r2SCAN on r2SCAN+rVV10 geometries gives an F atom (bonded to Si; accepting an H bond from O; one of 2 alike) of intact adsorbed SiF2 on hydroxylated α-cristobalite SiO2(101) (single silanols, 4.9 OH/nm²) (areal coverage of 0.61 per square nanometer) (remark: at best metastable, as a reacted form is lower) a Bader charge of F (ground state) of -0.87 e, a Bader charge of F (with the core hole, counting its charge) of -0.06 e and an adsorbate's gain of Bader electrons with the core hole (which overstates the charge transfer) of 0.09.
r2SCAN on r2SCAN+rVV10 geometries gives a surface F atom (bonded to Al; 0.1 Å below the adsorbate-free surface's top heavy atom) beside intact adsorbed TiCl4 on amorphous Al2O3 bearing 7.2 fluorine atoms per square nanometer (areal coverage of 0.90 per square nanometer) (remark: one small patch, and a learned potential made the glass; the surface is metastable, as it has a lower form; partly dissociated, with a bond stretched by over 18%; a bond of the surface opens) a Bader charge of F (ground state) of -0.84 e and a Bader charge of F (with the core hole, counting its charge) of 0.03 e.
r2SCAN on r2SCAN+rVV10 geometries gives an F atom (bonded to Mo; F-Mo 1.82 Å; one of 2 alike) of intact adsorbed MoF6 on pristine (-111) facet of m-HfO2 (areal coverage of 0.76 per square nanometer) (remark: at best metastable, as a reacted form is lower; less sure, as electrons probably drifted into a level that the hole pulls down) a Bader charge of F (with the core hole, counting its charge) of 0.06 e and an adsorbate's gain of Bader electrons with the core hole (which overstates the charge transfer) of 0.42.
r2SCAN on r2SCAN+rVV10 geometries gives an F atom (bonded to Hf, and to Ru of the surface; one of 3 alike) of intact adsorbed HfF4 on clean Ru(0001) surface (areal coverage of 0.99 per square nanometer) a Bader charge of F (ground state) of -0.72 e, a Bader charge of F (with the core hole, counting its charge) of -0.03 e, an adsorbate's gain of Bader electrons with the core hole (which overstates the charge transfer) of 0.47 and a range of the initial-state F 1s shifts over the like atoms (highest less lowest) of 0.36 eV.